{"compound": "first intermediate in the aqueous cleavage of the Si-O bond of SiF3-OAl(OH)3⁻ (a cluster model of a silicate of Al) by H3PO4", "system": "3 further explicit waters, etchant at 1 mol/L, associative path; at this point: adduct", "method": "B3LYP-D4/C-PCM", "Si–O distance to the leaving group [Å]": 1.592}
{"compound": "zircon-type hafnium silicate", "system": "nearest-neighbor Ti(Hf)–P(Si) pair, charge -2, spin 1/2, about C1 symmetry, nucleus: O with 1 Si at 1.62 Å, 1 Ti at 2.05 Å and 1 Hf at 2.21 Å, 2.05 Å from the atom with the most spin", "method": "r2SCAN on HSE06 geometries", "remark": "in a test radical the isotropic part was over 25% off the all-electron value", "isotropic hyperfine parameter a for ¹⁷O [MHz]": 3.10, "anisotropic part b of the ¹⁷O hyperfine interaction (A∥ = a_iso + 2b) [MHz]": -1.26}